Simulation summary

low-density amorphous InGaZnO$_{4}$ (5.53 g/cm³), O atom (bonded to 1 In, 1 Ga and 1 Zn; 3.86 Å from the defect) at an O vacancy (charge +2; the missing O was bonded to 1 In, 1 Ga and 1 Zn; nearest metals Zn at 2.4 Å, In at 2.5 Å, Ga at 2.7 Å, Zn at 3.0 Å and In at 3.2 Å) by HSE06 on r2SCAN geometries (remark: such values missed their lab check; a learned potential made the glass) => quadrupole coupling C_Q of ¹⁷O 5.01 MHz
amorphous phase of In-Ga-Zn-O with 2:3:1 cation stoichiometry, O atom (bonded to 1 In and 2 Ga; 2.86 Å from the defect) at an O vacancy holding one H (charge -1; as H on metal; the missing O was bonded to 2 In, 1 Ga and 1 Zn; nearest metals In at 1.5 Å, In at 1.8 Å, In at 2.6 Å, In at 2.8 Å and Ga at 3.4 Å) by r2SCAN (remark: such values missed their lab check; a learned potential made the glass; metals trap two of the electrons, and in HSE06 such forms are almost never as stable as charge +1) => quadrupole coupling C_Q of ¹⁷O 4.60 MHz, field-gradient asymmetry η 0.37
amorphous phase of In-Ga-Zn-O with 4:2:3 cation stoichiometry, O atom (bonded to 1 In, 2 Ga and 1 Zn at 1.89 to 2.45 Å), pristine, quenched model 2 by r2SCAN (remark: such values missed their lab check; a learned potential made the glass; the sign means little, as η is near 1) => quadrupole coupling C_Q of ¹⁷O -1.79 MHz, field-gradient asymmetry η 0.97
amorphous phase of In-Ga-Zn-O with 3:2:1 cation stoichiometry, O atom (bonded to 3 In and 1 Ga at 1.81 to 2.61 Å), pristine, quenched model 1 by LAK on r2SCAN geometries (remark: such values missed their lab check; a learned potential made the glass) => quadrupole coupling C_Q of ¹⁷O -2.90 MHz